Computed values

1. Si: silicon with 1 C, 1 O and 2 Si added, structure 3d2fd2: r²SCAN energy from the start -0.42 eV
2. HfO2: the (−111) surface of monoclinic HfO2 with 3 O and 2 H added, structure 8cf37c: PBEsol energy from the start -1.40 eV